Q: What does Boltzmann equation in PBEsol give for Fe2TiSi (Fm-3m) (temperature: 300)?
A: The average lattice thermal conductivity at room temperature from the Boltzmann transport equation (PBEsol) is 62.85 W m⁻¹ K⁻¹, the smallest principal value of the PBEsol BTE lattice thermal conductivity tensor at room temperature is 62.85 W m⁻¹ K⁻¹, the κL,max/κL,min at room temperature from the PBEsol phonon BTE is 1.00, the average fractional linewidth Γ/ω at room temperature from the phonon BTE with PBEsol force constants is 0.19 % and the ratio of off-diagonal to total phonon thermal conductivity at room temperature in a PBEsol BTE calculation is 0.33 %.